Tl2Ag2ThTe4 [C2/m] by r2SCAN + spin-orbit coupling -> VB spin splitting 0.00 meV, valence-band spin-splitting coefficient α 0.00 eV Å, conduction-band spin splitting 0.00 meV, conduction-band spin-splitting coefficient α 0.00 eV Å
B2 PdSc by r²SCAN -> G 39.6 GPa, elastic modulus (E) 107 GPa, Poisson's coefficient ν 0.35, volumetric mass density 7.03 g/cc, bulk modulus 122 GPa, universal elastic anisotropy index 0.07